DFT results

Task: estimate the transition-state theory on rev-vdW-DF2//r²SCAN+rVV10 result for the reaction Ru(cymene)(chd·H)* + H2 → RuH(cymene)(chd·H)* + H* (with that H on an atom that held the fragment) on a-HfO$_{2}$ (6.7 OH nm⁻²) bearing O-Ru(cymene)(chd·H)* from O-H* + Ru(cymene)(chd) → O-Ru(cymene)(chd·H)* (1.19 nm² cell, gas at 10 Pa) (remark: not checked against measurements; a by-product's leaving isn't counted; a lower path may exist; a product has no bond to the surface, and might desorb; one patch of a glass that a learned potential made; other bonds change too; with estimated vibrations).
Answer: log10(r$_{net}$ / s⁻¹) per site at 150 °C, competing reactions neglected -12.9, log10(r$_{net}$ / s⁻¹) per site at 250 °C, competing reactions neglected -9.7, log10(r$_{net}$ / s⁻¹) per site at 350 °C, competing reactions neglected -7.5 and log10(r$_{net}$ / s⁻¹) per site at 450 °C, competing reactions neglected -6.7

Q: What does ωB97M-V//r²SCAN+rVV10 give for the reaction [C6H5O]* + Ru(tmm)(CO)3 → [C6H5O]Ru(tmm)(CO)2* + CO (Ru(tmm)(CO)3 = tricarbonyl(trimethylenemethane)ruthenium) at a full inhibitor layer of phenol (bound by phenol + OH* → C6H5O* + H2O; 4.1 per nm²) on amorphous SiO$_{2}$ with 4.1 OH/nm² (1.45 nm² cell) (remark: not checked against measurements; from a constrained structure, not a true saddle; one patch of a glass that a learned potential made; the slab has a lower form)?
A: The saddle-point energy relative to the isolated reactants is 3.83 eV and the activation barrier from the adsorbed state is 4.48 eV.

Q: What does rev-vdW-DF2//r²SCAN+rVV10 give for the reaction [C6H6N]* + HfCp2Me2 → Me* + [C6H6N]Hf(C5H5)2Me* (HfCp2Me2 = bis(cyclopentadienyl)dimethylhafnium) at a full inhibitor layer of aniline (bound by aniline → C6H6N* + ½ H2; 2.7 per nm²) on bare W(110) slab (1.48 nm² cell) (remark: not checked against measurements; from a constrained structure, not a true saddle)?
A: The saddle-point energy relative to the isolated reactants is -0.52 eV.

Task: estimate the transition-state theory on optB88-vdW//r²SCAN+rVV10 result for Mo(CO)6 adsorbed on a full inhibitor layer of 1-hexyne (bound by BuCCH → C6H9* + ½ H2; 5.6 per nm²), less one molecule per cell, on clean TiN (100) facet (1.78 nm² cell) (remark: not checked against measurements; with estimated vibrations).
Answer: Arrhenius activation energy for molecular desorption (250 °C) 0.68 eV, log10 of the rate constant for non-dissociative desorption in s⁻¹ at 150 °C 8.3, log10 of the rate constant for non-dissociative desorption in s⁻¹ at 250 °C 9.9 and log10 of the rate constant for non-dissociative desorption in s⁻¹ at 350 °C 10.9

Task: estimate the r²SCAN+rVV10 result for the reaction [C7H7N]H* + Hf(NMe2)4 → [C7H7N]Hf(NMe2)3* + HNMe2 (Hf(NMe2)4 = tetrakis(dimethylamido)hafnium) at a full inhibitor layer of p-toluidine (bound by toluidine → C7H8N* + ½ H2; 1.9 per nm²) on bare Ru(0001) slab (1.57 nm² cell) (remark: not checked against measurements).
Answer: saddle-point energy relative to the isolated reactants 0.07 eV, activation barrier from the adsorbed state 0.94 eV, energy of the adsorbed products relative to the separated reactants -0.57 eV and reaction energy from the separated reactants to the separated products -0.50 eV

Task: estimate the r²SCAN+rVV10 result for the reaction [C7H8N]* + HfCl4 → Cl* + [C7H8N]HfCl3 at a full inhibitor layer of p-toluidine (bound by toluidine → C7H8N* + ½ H2; 4.0 per nm²) on bare Cu(111) slab (1.48 nm² cell) (remark: not checked against measurements; the top may be a constrained point on the way into the layer).
Answer: saddle-point energy relative to the isolated reactants 0.39 eV